Computed values

| compound | symmetry | system | theory | remark | result |
|---|---|---|---|---|---|
| an extra Ag atom in hydrogenated amorphous silicon carbonitride (SiCN:H) with 39% H | - | mean over cells' lowest sites | HSE06 on r2SCAN geometries | not checked against measurements; the glass is a bond-switching model | transition level ε(1+/1-) measured from the VBM 2.45 eV |
| beta-Ga2O3 | C2/m | S on O's site next to a vacancy of O, in its lowest form at each charge | DD-r2SCAN | the pair may not be bound; its two charges lie on unlike sites or axes; not checked against measurements | transition level ε(4+/2+) measured from the VBM 1.75 eV; pressure coefficient of ε(+4/+2) − E_V 1 meV/GPa; pressure coefficient of E_C − ε(+4/+2) 44 meV/GPa |